DFT results

Within r2SCAN+rVV10, the reaction O-SiPh(OMe)2* + H2O → O-SiPh(OH)(OMe)* + MeOH (co-reactant's ligand exchange; following O-H* + SiPh(OMe)3 → O-SiPh(OMe)2* + MeOH; the grafted Si is bonded to one O of the surface) on α-cristobalite SiO2(101) terminated by 4.9 non-geminal single silanol groups per nm² (in-plane supercell area 1.63 nm²) is found to have a lower bound on the transition state's imaginary frequency of 509 cm-1.